| crystal | case | method | remark | result |
|---|---|---|---|---|
| Si–O bond cleavage in Si(OSiH₃)₂(OH)-OSiH₃ (a cluster model of SiO₂) by HF in aqueous solution | 3 added explicit waters, c(etchant) = 1 mol/L, along the associative path | r2SCAN-D4/SMD//B3LYP-D4 | this method missed its lab check | ΔGRC relative to isolated reactants (T = 25 °C) 17.3 kJ/mol |
| F⁻-induced scission of the Ti–O bond of Ti(OSiH₃)₂(OH)-OSiH₃ (a model cluster for Ti silicate) in water | 3 extra explicit H2O, [etchant] = 1 M, incoming ligand coordinates to the metal first | LC-ωPBE-D3(BJ)/SMD//B3LYP-D4 | this method missed its lab check; includes the metal's uptake of water; the metal may hold too few waters; forms with a further bridge, which can be much lower, were left out | ΔGRC relative to isolated reactants (T = 25 °C) 27.4 kJ/mol; Gibbs free energy change at 25 °C from the separated reactants to transition state 1 (Ti-F bond-forming step) 28.3 kJ/mol; ΔG of the first intermediate (bond unbroken, new non-aqua ligand on the metal) vs. separated reactants at 25 °C 0.2 kJ/mol; ΔG(separated reactants → TS2) at 25 °C (H transfer) 32.3 kJ/mol; second-intermediate free energy referenced to the free reactants (bond not yet broken, entering group other than water bonded to the metal, 25 °C) 18.8 kJ/mol; Gibbs free energy of the product complex relative to the separated reactants at 25 °C 15.2 kJ/mol |